- orthorhombic Li2 Nb1 O6 Ta1 (Pmm2): HSE06 theoretical widest DOS gap near the Fermi level E$_F$ 3.371 eV, theoretical energy gap between occupied and unoccupied states 3.371 eV
- monoclinic ordered Sn$_{0.5}$Ge$_{0.5}$Se (P2$_1$/c), sheet, 1 layer: rVV10 (remark: doubtful: it relaxed to a cell whose proportions differ from the given one's by over 8%) harmonic average of the effective mass of holes over crystal directions 0.216 m₀
- monoclinic Cd1 Pb1 Sn2 Te4(010) surface (C2/m), 11.1 Å film: r2SCAN surface energy per unit area 0.27 J m-2
- tetragonal Cr1 Ga3 (P4$_2$/mnm), V$_{\mathrm{Cr}}$[0] center, 32-atom cell, Ga-rich: LDA (remark: doubtful: it includes the strain energy of another functional's geometry) defect formation enthalpy ΔH$_f$ 1.67 eV
- monoclinic Cr4 Mo1 S4 Se8 W1 (Cm): rVV10 (remark: doubtful) V/N 19.8 Å³/atom
- tetragonal Cr1 N1 Ti1 (P4/nmm), V$_{\mathrm{Cr}}$[0] center, 24-atom cell: r2SCAN (remark: doubtful) displacement d$_{max}$ of the most displaced host atom 0.122 Å
- tetragonal Nb7 V1 (I4/mmm), Vac$_{\mathrm{Nb}}$[0] center (next to 12 Nb and 2 V), 32-atom cell: r2SCAN average DOS within approximately ±0.4 eV of the Fermi level 1.357 states/eV per atom
- cubic Ge3 Ru8 Sn1 Ti4 (Pm-3m): PBEsol mixing energy relative to TiRu$_2$Ge and TiRu$_2$Sn in the Fm-3m structure 11.62 meV/atom
- hexagonal Ru1 Sb2 Y6 (P-62m), V$_{\mathrm{Y}}$[0] center (11-fold site), 27-atom cell: vdW-DF average DOS within approximately ±0.4 eV of the Fermi level 0.983 states/eV per atom
- monoclinic La1 Rh9 Sc2(100) surface (C2/m), 8.4 Å film: WC work function 4.21 eV
- triclinic As4 Be4 Ge3 P2 Sb2 Si1 (P1): r2SCAN V/N 20.3 Å³/atom
- monoclinic Ge2 Mg2 Se3 Te1 (Cm): LDA (remark: doubtful: it includes the strain energy of another functional's geometry) E$_f$ -0.64 eV atom⁻¹
- monoclinic Ag4 Cu2 Fr2 S3 Te1 (Cm): r2SCAN Te–neighbour distance averaged over the 3 closest atoms 2.584 Å, S–neighbour distance averaged over the 3 closest atoms 2.319 Å
- TiAl3-type Pd$_3$In (I4/mmm), Y$_{\mathrm{In}}$ center, 20% Y: mBEEF average DOS within approximately ±0.4 eV of the Fermi level 0.478 states/eV per atom
- Sn3S4Se2, P substituting for Se in a sheet, 25% P: HSE06 work function 6.54 eV
- trigonal Bi1 Br1 Po1 (P3m1), sheet, 1 layer: rVV10 (remark: doubtful) E$_{vac}$ − E$_{CBM}$ 4.10 eV
- hexagonal Bi1 C1 Y3(10-10) surface (P6$_3$/mmc), 17.5 Å film: LDA average DOS within approximately ±0.2 eV of the Fermi level 1.033 states/eV per atom
- tetragonal Ir3 Ni1(100) surface (I4/mmm), 5.6 Å film: LDA (remark: doubtful: it includes the strain energy of another functional's geometry) surface energy per unit area 3.63 J m-2
- MgC2 (P42/mnm), Te substituting for Mg, 1 in 8: PBEsol substitution energy 4.80 eV
- tetragonal Cd1 Se5 Sn4(100) surface (I4/m), 14.0 Å film: r2SCAN mean NN distance 2.743 Å, distance between the top and bottom atomic planes of the slab 13.16 Å, shortest interatomic distance 2.642 Å
- tetragonal Nb2 Sn1 (I4/mmm): r2SCAN average DOS within approximately ±0.4 eV of the Fermi level 0.490 states/eV per atom
- orthorhombic Ni1 Rb2 Sb2(100) surface (Cmcm), 7.3 Å film: PBEsol surface energy per unit area 0.17 J m-2
- tetragonal Al9 Nb1 Ti2 (I4/mmm), Nb$_{\mathrm{Ti}}$[0] center, 48-atom cell: r2SCAN average outward relaxation of the first-neighbor shell around the defect 0.010 Å, displacement d$_{max}$ of the most displaced host atom 0.013 Å
- monoclinic Hf4 S4 Se6 Zr1 (Cm), sheet, 1 layer: LDA (remark: doubtful: it includes the strain energy of another functional's geometry) E$_f$ -1.41 eV atom⁻¹
- BeZn3Se4 (R3m), (11-20) surface, 9.7 Å film: HISS ionization energy 6.68 eV
- tetragonal As2 Ni7 Ta1(100) surface (I4/mmm), 5.5 Å film: HSE06 theoretical energy gap 0.00 eV
- rhombohedral As1 In4 N2 P1 (R3m), O$_{\mathrm{N}}$ center (site 2 of 2), 1 in 8: r2SCAN unit-cell parameter a 3.891 Å, lattice constant c 38.49 Å, doped-site bond distance d$_{avg}$, averaged over the 4 nearest neighbours 2.351 Å, change in average atomic volume 0.793 %
- tetragonal Ag1 Al1 Hg2 S4(100) surface (I-42m), 11.5 Å film: HISS ionization energy 7.45 eV
- rhombohedral Ba1 Rh2 Zn1(10-10) surface (R-3m), 7.7 Å film: PBEsol average DOS within approximately ±0.2 eV of the Fermi level 1.006 states/eV per atom
- trigonal Al3 Co1 Ni1 Ru1 (P3m1), Pb$_{\mathrm{Al}}$ center (next to 6 Al, 3 Co, 2 Ni and 3 Ru), 1 in 18: PBEsol average DOS within approximately ±0.4 eV of the Fermi level 0.489 states/eV per atom
- ZnInNO (Pmc21): r2SCAN unit-cell parameter a 3.453 Å, b 5.809 Å, lattice constant c 5.452 Å
- hexagonal C2 N2 Nb1 Ta3 (P-6m2): HSE03 average DOS within approximately ±0.2 eV of the Fermi level 0.455 states/eV per atom